Computed values

O_i point defect near the interface of a-Al2O3 on a-In3GaZn2O8, 2.7 Å into the amorphous In3GaZn2O8 from interface 1, bonded to 1 In + 1 O + 1 Zn at charge +1, bonded to 2 Ga + 1 In at charge -2
functional: r2SCAN meta-GGA
remark: one site in one model; the glass itself may hold the carrier; the defect moves or rebonds away from this site; not converged with the cell's size; the same calculation in HSE06 missed its lab check
(0/-2) charge transition level above the VBM of amorphous In3GaZn2O8: 0.65 eV